Calculated properties

DFT-r2SCAN run on WN in the amorphous state, NM calculation, pair cutoffs ri + rj + 0.45 Å from covalent radii (remark: a learned potential made the glass) finished: average N–W bond length = 2.11 angstrom, mean W–W separation of neighbouring atoms = 3.06 angstrom